Computed values

AgCoSe2 [R3m] by r2SCAN shifted to the HSE06 gap -> static index of refraction (electronic only) 3.75, ε_∞ 14.1, refractive index n (λ = 589 nm) 4.19, long-wavelength Δn 0.094, birefringence (λ = 589 nm) 1.250, direct absorption onset at α = 1 μm⁻¹ 1.60 eV
triplite-type Co2(PO4)F by r2SCAN+U shifted to the HSE06 gap -> static index of refraction (electronic only) 1.71, ε_∞ 2.91, refractive index n (λ = 589 nm) 1.72, long-wavelength Δn 0.009, birefringence (λ = 589 nm) 0.010, constringence 55